Calculated properties

Q: What does DFT (PBEsol) give for Sc2MnAgC (P4/mmm, No. 123)?
A: The calculated electronic band gap is 0.00 eV.

Task: estimate the r2SCAN+rVV10 result for Cu4Si (I4/m) (+1.5% uniaxial strain along [001]).
Answer: N(E) within ~0.2 eV of E_F 0.250 states/eV per atom, strain energy 0.916 meV per atom and σ_uniaxial (tensile > 0) 1.786 GPa

Task: estimate the r2SCAN meta-GGA result for SrPb2S3 (P-3m1, No. 164) (at the lattice parameters of SrPb2Se3).
Answer: average nearest-neighbour interatomic distance 3.105 Å and S-site bond length averaged over the 6 nearest neighbours 3.111 Å

Q: What does vdW-DF3-opt2 give for Rh2Ga2Ge (P-3m1, No. 164)?
A: The E_form is -0.45 eV per atom.

Q: What does r2SCAN+SOC give for BeZnS2 (Pmc21) (remark: doubtful)?
A: The CBM effective mass is 0.39 m₀.

Q: What does r2SCAN meta-GGA give for Cu2HgSiSeS2Te (Cm) (-1.5% uniaxial strain along [100])?
A: The average volume per atom is 22.0 Å³ per atom.

Q: What does DFT (PBEsol) give for HgCd3ZnTe5 (R3m, No. 160)?
A: The average volume per atom is 33.0 Å³ per atom.

Task: estimate the N12 result for Ag2Te2S (C2/m, No. 12).
Answer: E_form 0.06 eV per atom